## Ba2SO [P4/mmm, No. 123]
DFT-PBEsol results
enthalpy of formation: -2.2 eV atom⁻¹

## NaCl-type tin monosulfide
DFT-HSE06 results
calculated energy gap: 0.0 eV
experimental value: SnS (orthorhombic, distorted NaCl): band gap 1.09 eV (300 K, direct)

## zinc-blende GaSb [F-43m]
SCAN results
average volume per atom: 29 Å³ per atom

## Ta3V [P2/m], +1.6% biaxial strain in the (001) plane, other dimensions held
PET-OMAD-S (machine-learned potential) results
E_strain: 9.285 meV/atom
average in-plane stress (σxx + σyy)/2 (tensile > 0): 5.409 GPa

## In3GaTe2Se2 [P3m1, No. 156], +1% uniaxial strain parallel to [1-100]
SevenNet-0+D3(BJ) (machine-learned potential) results
E_strain: 0.367 meV/atom
longitudinal stress in uniaxial tension (+) or compression (−): 0.387 GPa

## barium calcium sulfide (BaCa2S3) [P-3m1, No. 164], fixed BaSr2S3 cell
DFT-PBEsol results
static dielectric constant: 18

## zirconium titanium chromium nitride (Zr2Ti2CrN5) [Immm, No. 71], +4.5% uniaxial strain parallel to [100]
DFT-PBEsol results
net magnetization: 0.3 Bohr magnetons per atom

## perovskite TiFeO3 [Pnma, No. 62], ε_biax = +2% in the (100) plane, all other strains zero
DFT-PBEsol results
remark: not the ground state
mean distance to the closest neighbouring atom: 1.985 Å
minimum first-shell distance around O: 1.963 Å
longest O bond length in the first coordination shell: 2.082 Å

## hafnium titanium nickel silicide (HfTi2NiSi4) [Pm, No. 6], -1.5% uniaxial strain parallel to [001]
DFT-PBEsol results
longest Si bond length in the first coordination shell: 2.783 Å
avg. transverse strain εT: 0.552 %

## La2MoN2O2 [P-6m2], at 2.5 GPa
DFT-PBE results
average volume per atom: 15 Å³ per atom

## Si3Sb4 [P63/m, No. 176]
PBEsol+D3 results
calculated energy gap: 0.0 eV

## corundum-type gallium oxide, under biaxial strain of -1.5% in the (0001) plane
HSE06@PBE results
calculated energy gap: 4.6 eV
experimental value: unstrained Ga2O3 (α, corundum, R-3c): band gap 5.1 eV